Formula, Symmetry, Case, Theory, Remark, Result
10H-SiC, P3m1, B replacing Si (B_{Si}), "r²SCAN, against HSE06's band edges", -, distance of the deepest charge transition level from the closer band edge 0.67 eV; acceptor ionisation energy (EA − EV) 0.67 eV
Bi2Ba2O5, P21/c, Al interstitial defect (Al_{i}), "r²SCAN, against HSE06's band edges", -, distance of the deepest charge transition level from the closer band edge 0.81 eV
monoclinic MoY2O6, -, Mg interstitial defect (Mg_{i}), "r²SCAN, against HSE06's band edges", -, distance of the deepest charge transition level from the closer band edge 1.15 eV
In4GeSe4, Pa-3, interstitial Al, "r²SCAN, against HSE06's band edges", -, distance of the deepest charge transition level from the closer band edge 0.24 eV
monoclinic As2Se3, -, Ge replacing As (Ge_{As}), "r²SCAN+rVV10, against HSE06's band edges", -, distance of the deepest charge transition level from the closer band edge 0.73 eV; donor ionization energy 1.30 eV; acceptor ionisation energy (EA − EV) 0.73 eV; classical energy barrier to non-radiative capture at the defect 0.31 eV; acceptor-related photoluminescence band maximum ħω_max 0.78 eV
Ga4SnSb2Te, I-42m, interstitial H, "r²SCAN+rVV10, against HSE06's band edges", -, "distance of the deepest charge transition level from the closer band edge 0.37 eV; donor ionization energy 0.37 eV; acceptor ionisation energy (EA − EV) 0.41 eV; E_f(H_i⁺, EF = E_VBM) 1.30 eV"
K6CdO4, P63mc, N on O's site, "r²SCAN+rVV10, against HSE06's band edges", -, distance of the deepest charge transition level from the closer band edge 0.87 eV; donor ionization energy 2.24 eV; dopant acceptor level above the VBM 2.57 eV
ZrBi2O5, Pnma, Ag replacing Bi (Ag_{Bi}), "r²SCAN, against HSE06's band edges", -, distance of the deepest charge transition level from the closer band edge 0.51 eV
Zn2BaO3, Immm, Fe interstitial defect (Fe_{i}), "r²SCAN, against HSE06's band edges", -, distance of the deepest charge transition level from the closer band edge 1.35 eV
CuGa3As2Te2, P-4m2, interstitial H, "r²SCAN+rVV10, against HSE06's band edges", -, "distance of the deepest charge transition level from the closer band edge 0.46 eV; donor ionization energy 0.46 eV; acceptor ionisation energy (EA − EV) 0.47 eV; E_f(H_i⁺, EF = E_VBM) 1.52 eV"
ordered MgSe0.75S0.25, R3m, As replacing Se (As_{Se}), "r²SCAN+rVV10, against HSE06's band edges", -, distance of the deepest charge transition level from the closer band edge 1.63 eV; donor ionization energy 3.08 eV; acceptor ionisation energy (EA − EV) 1.63 eV; classical energy barrier to non-radiative capture at the defect 0.92 eV; acceptor-related photoluminescence band maximum ħω_max 1.47 eV
Tl5Nb2S4Br9, Immm, Zr on Nb's site, "r²SCAN+rVV10, against HSE06's band edges", -, distance of the deepest charge transition level from the closer band edge 1.23 eV; donor ionization energy 2.21 eV; acceptor ionisation energy (EA − EV) 1.23 eV; classical energy barrier to non-radiative capture at the defect 0.27 eV; acceptor-related photoluminescence band maximum ħω_max 0.79 eV
NbTlOI4, C2, Zr replacing Nb (Zr_{Nb}), a hydrogen-like model (on r²SCAN+rVV10's band mass), a hydrogen-like estimate, distance of the deepest charge transition level from the closer band edge 0.03 eV; acceptor ionisation energy (EA − EV) 0.03 eV
Y3Si6N11, P4bm, Al interstitial defect (Al_{i}), "r²SCAN, against HSE06's band edges", -, distance of the deepest charge transition level from the closer band edge 1.92 eV
ZnMgSeS, P3m1, Li replacing Mg (Li_{Mg}), "r²SCAN, against HSE06's band edges", -, distance of the deepest charge transition level from the closer band edge 0.49 eV; acceptor ionisation energy (EA − EV) 0.49 eV
GaN, -, Cu interstitial defect (Cu_{i}), "r²SCAN, against HSE06's band edges", -, distance of the deepest charge transition level from the closer band edge 0.14 eV
ordered ZnTe0.75Se0.25, P-43m, H interstitial defect (H_{i}), "r²SCAN+rVV10, against HSE06's band edges", -, "distance of the deepest charge transition level from the closer band edge 0.95 eV; donor ionization energy 0.95 eV; acceptor ionisation energy (EA − EV) 1.13 eV; E_f(H_i⁺, EF = E_VBM) 1.08 eV"
In3AlO6, R-3, interstitial Co, "r²SCAN, against HSE06's band edges", -, distance of the deepest charge transition level from the closer band edge 1.58 eV
Al5La3O12 garnet, -, Cd interstitial defect (Cd_{i}), "r²SCAN, against HSE06's band edges", -, distance of the deepest charge transition level from the closer band edge 1.22 eV
calcite-type MgCO3, -, H interstitial defect (H_{i}), "r²SCAN+rVV10, against HSE06's band edges", -, "distance of the deepest charge transition level from the closer band edge 3.27 eV; donor ionization energy 3.27 eV; acceptor ionisation energy (EA − EV) 3.91 eV; E_f(H_i⁺, EF = E_VBM) -1.41 eV"
N3SO2F, Cc, P replacing S (P_{S}), "r²SCAN+rVV10, against HSE06's band edges", -, distance of the deepest charge transition level from the closer band edge 2.42 eV; acceptor ionisation energy (EA − EV) 2.42 eV; classical energy barrier to non-radiative capture at the defect 4.40 eV; acceptor-related photoluminescence band maximum ħω_max 3.11 eV
AlGaMgO4, P4122, Ga interstitial (Ga_{i}), "r²SCAN, against HSE06's band edges", -, distance of the deepest charge transition level from the closer band edge 2.04 eV
Mg4Te3S, Pmm2, Li on Mg's site, "r²SCAN+rVV10, against HSE06's band edges", -, distance of the deepest charge transition level from the closer band edge 0.68 eV; dopant acceptor level above the VBM 0.68 eV
Al17O21N3, P1, Be on Al's site, "r²SCAN, against HSE06's band edges", -, distance of the deepest charge transition level from the closer band edge 2.39 eV; acceptor ionisation energy (EA − EV) 2.39 eV; classical energy barrier to non-radiative capture at the defect 0.65 eV; acceptor-related photoluminescence band maximum ħω_max 1.98 eV
ordered In0.125Ga0.875As, F-43m, Zn interstitial defect (Zn_{i}), a hydrogen-like model (on r²SCAN's band mass), a hydrogen-like estimate, distance of the deepest charge transition level from the closer band edge 0.02 eV
Ag2HgSiTeS3, Cm, interstitial H, "r²SCAN+rVV10, against HSE06's band edges", -, "distance of the deepest charge transition level from the closer band edge 0.34 eV; donor ionization energy 0.34 eV; acceptor ionisation energy (EA − EV) 0.76 eV; E_f(H_i⁺, EF = E_VBM) 0.70 eV"
Ga2Ag2SeS3, C2, Zn replacing Ga (Zn_{Ga}), "r²SCAN, against HSE06's band edges", -, distance of the deepest charge transition level from the closer band edge 0.11 eV; dopant acceptor level above the VBM 0.11 eV
Ge2As2Se5, P-3m1, H interstitial defect (H_{i}), "r²SCAN+rVV10, against HSE06's band edges", -, "distance of the deepest charge transition level from the closer band edge 0.19 eV; donor ionization energy 0.56 eV; acceptor ionisation energy (EA − EV) 0.19 eV; E_f(H_i⁺, EF = E_VBM) 0.69 eV"
ordered Zr0.75Ti0.25O2, I-42m, Co interstitial defect (Co_{i}), "r²SCAN, against HSE06's band edges", -, distance of the deepest charge transition level from the closer band edge 2.49 eV
InZnAsSe, R3m, H interstitial defect (H_{i}), "r²SCAN+rVV10, against HSE06's band edges", -, "distance of the deepest charge transition level from the closer band edge 0.33 eV; donor ionization energy 0.33 eV; acceptor ionisation energy (EA − EV) 0.69 eV; E_f(H_i⁺, EF = E_VBM) 1.33 eV"
InAsS3, Cmc21, interstitial H, "r²SCAN+rVV10, against HSE06's band edges", -, "distance of the deepest charge transition level from the closer band edge 0.55 eV; donor ionization energy 0.55 eV; acceptor ionisation energy (EA − EV) 0.95 eV; E_f(H_i⁺, EF = E_VBM) 0.12 eV"
BiLa3O6, R-3, O interstitial (O_{i}), "r²SCAN, against HSE06's band edges", -, distance of the deepest charge transition level from the closer band edge 1.02 eV